| Formula | Space group | Case | Functional | Remark | Result |
|---|---|---|---|---|---|
| Ge–Si bond oxidation by aqueous H2O2/NH3 in the GeH2(SiH3)-SiH3 cluster model of SiGe | - | 3 further explicit waters, etchant at 1 mol/L, its parts already together, multistep oxidation | r²SCAN-D4/SMD//B3LYP-D4 | this method missed its lab check | free energy of the pre-reaction complex with respect to the isolated reactants at 25 °C 29.3 kJ/mol; Gibbs free energy of the first transition state (Si-O bond formation) relative to the separated reactants at 25 °C 52.9 kJ/mol; Gibbs energy at 25 °C of intermediate 1 (bond not yet cleaved) with respect to the infinitely separated reactants 42.3 kJ/mol; ΔG of TS2 vs. separated reactants (Ge–Si cleavage, 25 °C) 65.7 kJ/mol; ΔG(separated reactants → intermediate 2) at 25 °C (bond cleavage with no replacement) 51.8 kJ/mol; relative Gibbs energy of the post-reaction complex (25 °C, separated reactants as zero) -388.4 kJ/mol |
| clean W(110) vs. amorphous SiO2 with 4.1 OH/nm² | - | initial uptake of tetrakis(ethylmethylamido)hafnium after the inhibitor bis(dimethylamino)dimethylsilane (100 Pa; a full layer wherever it stays), precursor at 10 Pa | transition-state theory on rev-vdW-DF2//r²SCAN+rVV10 (no better than guessing on published processes) | this method missed its lab check on sticking probabilities; first steps on ideal surfaces, not a film's selectivity; one patch of a glass that a learned potential made; the slab has a lower form; this approach missed its lab check on selectivity; uptake on SiO2 is rough; uptake on W(110) may be too high | log10 uptake rate on W(110) minus log10 uptake rate on SiO2 at 150 °C -6.2; log10 uptake rate on W(110) minus log10 uptake rate on SiO2 at 250 °C -4.9 |
| cubic TaN (tantalum mononitride) | Fm-3m | random vacancies on the N sublattice, 5.8 per 100 lattice sites, or 12% of the N sites, atoms at rest, averaged over directions | r²SCAN + Kubo-Greenwood on PBEsol geometries | not checked against measurements; may be somewhat high, as the method gives the perfect crystal a resistivity too; the perfect host distorts too; part may come from the host's own distortion | residual (zero-temperature) resistivity 99.9 uOhm cm; ρ_res/c (c = defect concentration) 17 μΩ cm per % of sites |
| gas-phase reaction AsH2(tBu) + NH3 → AsH2(NH2) + isobutane | - | - | PBE0-D3(BJ) | not checked against measurements; the barrier from the reactants' complex may be much higher | apparent enthalpy barrier of the single step at 298 K, relative to infinitely separated reactants 247.8 kJ/mol; entropy of activation at 298 K and 1 bar (elementary step, from separated reactants) -144 J/(mol K) |
| surface dissociation step CH3O* + * → CH3* + O* on Si/Ti-terminated Ti5Si3(0001) | - | - | harmonic transition-state theory on RPBE//rev-vdW-DF2 | its magnetic state may differ from rev-vdW-DF2's; the program warned about an electronic state | log10 k_fwd (s⁻¹) at 200 °C 3.9; log10 k_fwd (s⁻¹) at 300 °C 5.5; log10 k_fwd (s⁻¹) at 400 °C 6.7 |
| 4H-silicon carbide | - | Na-on-Si substitution (NaSi), 4H polytype, quasi-cubic (k) Si site, neutral, 3 unpaired electrons, averaged over directions | HSE06 (partly with r²SCAN force constants) + T-matrix and Boltzmann transport | the same calculation in r2SCAN missed its lab check; leaves out scattering by the defect's spin or reorientation; the change in the bonds probably reaches beyond the atoms calculated; from a small supercell, whose images affect the defect strongly | κ_L at room temperature with 1 × 10¹⁷ defects/cm³ 469 W m-1 K-1; lattice thermal conductivity κ_L (300 K, 1e18 defects/cm³) 447 W m-1 K-1; lattice thermal conductivity at room temperature for a defect concentration of 1 × 10¹⁹ cm⁻³ 352 W m-1 K-1; lattice thermal conductivity κ_L (300 K, 1e20 defects/cm³) 184 W m-1 K-1 |
| amorphous In-Ga-Zn-O (In:Ga:Zn = 1:2:1) | - | Ga atom (neighbours O at 1.84, 1.85 and 1.91 Å; nearest metal Zn at 2.71 Å; 1.87 Å from the defect) with the most spin in its sphere at an O vacancy (charge +1; the missing O was bonded to 2 In and 1 Ga; nearest metals Ga at 1.9 Å, In at 2.2 Å, In at 2.3 Å, Zn at 2.9 Å and In at 3.7 Å) | r²SCAN | a learned potential made the glass; this form is never the stable one in HSE06 | l = 0 component of the spin population in the atom's PAW augmentation sphere 0.084 electrons; p-orbital spin population in the atom's PAW sphere 0.088 electrons; n_d↑ − n_d↓ in the atom's PAW sphere 0.006 electrons |
| amorphous In-Ga-Zn-O (In:Ga:Zn = 1:1:2) | - | O atom (bonded to 1 In and 3 Zn at 1.94 to 2.21 Å), defect-free, quenched sample 2 | r²SCAN | such values missed their lab check; a learned potential made the glass; the sign means little, as η is near 1 | NQCC C_Q for ¹⁷O -2.63 MHz; quadrupolar asymmetry parameter η_Q 0.90 |
| Al/Ni-terminated NiAl(110) with adsorbed CH3C(CH)CH2 | - | - | rev-vdW-DF2 | this method missed its lab check | formation energy with CH4(g) and H2(g) as reference states 3.78 eV |
| tetragonal (P42/nmc) Hf0.5Zr0.5O2 with Lu on 12.5% of the cation sites and compensating vacancies on 3.12% of the O sites | - | stress-free, one quasi-random Hf14Zr14Lu4O62 cell | HSE | not checked against measurements | shortest pseudocubic lattice parameter 5.103 Å; median of the three pseudocubic lattice parameters 5.118 Å; long-axis lattice parameter of the pseudocubic cell 5.128 Å |
| RuCl2(CO)2* → RuCl2(CO)* + CO* on Ru(0001) | - | - | rev-vdW-DF2 | - | breaking Ru-C bond distance at the TS 3.18 Å; rigid-slab imaginary frequency at the first-order saddle point, given as a positive number 117 1/cm; net charge on the adsorbate at the saddle point (Bader partitioning) -1.19 e; zero-point vibrational energy correction to the forward reaction barrier -0.03 eV |
| splitting of CH3NH2* into CH3* and NH2* on the RuAl(100) surface with aluminum as the outermost layer | - | - | r²SCAN+rVV10//rev-vdW-DF2 | not checked against measurements; the program warned about an electronic state | reaction energy E_rxn, non-interacting separate adsorbates -0.77 eV |